DFT results

Task: estimate the DFT (r2SCAN) result for P(N)-B(Ga) in GaN (charge 0, Cs symmetry, local vibrational mode: the highest of 7).
Answer: ¹¹B→¹⁰B isotope shift of the harmonic frequency for the defect's B atom 28.5 cm⁻¹

Task: estimate the DFT (r2SCAN) result for Cᵢ-Mg(Si) in 4H-SiC (P6₃mc) (4H polytype, charge +1, Cs symmetry, local vibrational mode: the 7th highest of 8, mostly of atoms other than the defect's C and Mg, in a phonon gap) (remark: its lab check passed, but had no case like this).
Answer: harmonic vibrational frequency shift on substituting ¹³C for the defect's ¹²C -0.6 cm⁻¹ and Δν_harm (¹²C→¹³C, one C at 2.11 Å from defect Mg) -1.1 cm⁻¹

Task: estimate the DFT (r2SCAN) result for Oᵢ-Oᵢ in orthorhombic HfO₂ (Pca2₁) (charge +2, at a 3-fold site of O, C1 symmetry, local vibrational mode: the 2nd highest of 3, mainly a stretch of O-O) (remark: its lab check passed, but had no case like this).
Answer: Δω (¹⁶O → ¹⁸O), harmonic, at a nearby O plus the O with the shortest nearest-neighbor distance of the defect's 3 -25.7 cm⁻¹ and harmonic ¹⁶O → ¹⁸O isotope shift for an O atom 1.47 Å from the defect O atom -24.5 cm⁻¹

Task: estimate the DFT (r2SCAN) result for V(Zn)-N(O) in ZnO (charge +1, C1 symmetry, local vibrational mode: the 2nd highest of 3, in a phonon gap) (remark: its lab check passed, but had no case like this; the defect's name may not fit its relaxed structure).
Answer: harmonic wavenumber shift Δν for ¹⁸O-for-¹⁶O substitution at one oxygen atom 1.24 Å from the defect's nitrogen -0.8 cm⁻¹